Simulation summary

## Sr2Ca2Mg2AsP3 (Cm), +2.25% shear strain between [001] and [010]
r²SCAN results
softest optical mode frequency at q = 0 (negative if unstable): 83.99 1/cm

## tetragonal CsZn₄BiAs₂ (P4/mmm), -1% uniaxial strain along [001]
HSE06 results
softest optical mode frequency at q = 0 (negative if unstable): -44.40 1/cm